DFT results

r2SCAN+U gives CoAlTeO6 in C2/c a calculated band gap of 1.07 eV.
HSE06 predicts that Li3Tl3CdBr8 in R-3m has a calculated band gap of 2.73 eV.
HSE06 gives TlYCdCl6 in P-31c a calculated band gap of 4.67 eV.
HSE06 predicts that CsTlBeF4 in P21/m has a calculated band gap of 5.25 eV.